When ordered CuCl0.5I0.5 in #156 is calculated with PBEsol, the lowest ω_opt(Γ) (< 0 if imaginary) is 27.96 cm-1.
We ran PET-OMat-S (machine-learned potential) on BaBiO2Cl in Cmcm (+1% biaxial strain in the (001) plane) and found that its lowest ω_opt(Γ) (< 0 if imaginary) is 54.62 cm-1.
We ran PET-OMAD-S (machine-learned potential) on Hf6NbC4N3 in #160 and found that its lowest ω_opt(Γ) (< 0 if imaginary) is 62.71 cm-1.
When CaF2-type NiSi2 is calculated with PBEsol, the lowest ω_opt(Γ) (< 0 if imaginary) is 317.4 cm-1.